Simulation summary

formula & theory & remark & result \\
\hline
I-42d CdGeAs2(110) on I-42d AgGaSe2(110), fit 3 & r2SCAN+rVV10 & this method missed its lab check & band offset VBM(film) − VBM(substrate) 0.53 eV; band offset CBM(film) − CBM(substrate) -0.17 eV \\
Sc (101̄0)/Bi₂Te₃ monolayer contact & r2SCAN+rVV10 & the sheet didn't stay whole & energy per unit area to separate the interface into unrelaxed slabs 4.371 J/m2; interlayer spacing at the contact 1.442 Å; WF of the contact 3.652 eV; vacuum-level shift ΔE_vac upon sheet adsorption 1.011 eV \\
amorphous SiO2/largely crystalline HfO2 with an oxide layer of 50% In and 50% Nb & DFT-r2SCAN & a learned potential made the glass & ΔVth -0.036 V; thickness increase 2.915 Å; relative energy per cation (crystalline oxide = 0) 0.179 eV \\
I41/a SrMoO4(112) on R-3m BaGeF6(10-10) & r2SCAN+rVV10 & - & work of separation 0.52 J/m2; shortest interatomic distance across the interface 2.52 Å; interface dipole 0.29 eV \\
In (101)/MoTe₂ monolayer contact & r2SCAN+rVV10 & - & energy per unit area to separate the interface into unrelaxed slabs 0.433 J/m2; interlayer spacing at the contact 3.401 Å; WF of the contact 3.923 eV; vacuum-level shift ΔE_vac upon sheet adsorption 0.152 eV \\
trigonal Si₃N₄ (101̄0) covered by Ta₂C (011̄1) & r2SCAN+rVV10 with HSE06 band edges & this method failed a lab check: a barrier's change between two metals on one substrate & n-SBH 3.43 eV; p-SBH 2.71 eV \\
4H-SiC (0001̄) covered by TiB₂ & DFT-r2SCAN & - & interfacial energy per unit area (γ_int) 1.42 J/m2 \\
Si (100) covered by ZrH & r2SCAN with HSE06 band edges & this method failed its lab check & n-SBH 0.28 eV; p-SBH 0.84 eV \\
cubic CdS (110)/ZnRh₂O₄ (110) heterostructure & r2SCAN+rVV10 with HSE06 band edges & - & band offset VBM(film) − VBM(substrate) -0.51 eV; band offset CBM(film) − CBM(substrate) -1.33 eV \\
P-3m1 Sb2Te(0001) on Pmc21 AlGaN2(100) [wurtzite (11-20)] & r2SCAN+rVV10 & this method failed a lab check: work of separation & work of separation 0.58 J/m2 \\
CoAl (110) on a rhombohedral trifluoride-structured AlF₃ (011̄2) substrate & r2SCAN+rVV10 & this method failed a lab check: a work of adhesion's change between two substrates & work of separation 0.46 J/m2; work of adhesion (limited to the metal's work of cohesion) 0.46 J/m2; contact angle θ 146 degrees \\
Ir(111) on Mo2N(101) (anti-anatase structure) & r2SCAN+rVV10 & - & metal–substrate distance 1.93 Å \\
MgSe₂ (100) grown on MnO (100) & r2SCAN+rVV10 & - & work of separation 0.58 J/m2; shortest interatomic distance across the interface 2.79 Å; interface dipole 0.23 eV \\
Ba₃SnO (110) grown on PdS (110) & r2SCAN+rVV10 & this method failed a lab check: work of separation & work of separation 1.90 J/m2 \\
P63/mmc MnTe(10-12) on Immm CsO(011) & r2SCAN+rVV10 with HSE06 band edges & - & band offset VBM(film) − VBM(substrate) -0.09 eV; band offset CBM(film) − CBM(substrate) -2.25 eV \\
Rh₂O₃ (100) grown on rhombohedral LaAlO₃ (011̄2) & r2SCAN+rVV10 & - & shortest interatomic distance across the interface 1.99 Å \\